formula, system, functional, remark, lattice constant a [Å], lattice constant c [Å]
chalcopyrite zinc tin antimonide, "sulfur incorporated on the antimony sublattice, on 1 of 16 sublattice sites", DFT-r2SCAN, "doubtful: the k-mesh, or the interpolation on it, may be too coarse", 6.355, 12.40